PtF3/Pt(111) was studied in rev-vdW-DF2 (remark: this method missed its lab check), where its adsorption energy E_ads (negative = bound) equals -3.49 eV and its ΔEf (vs. Pt(s), HF(g), H2(g)) equals 2.25 eV.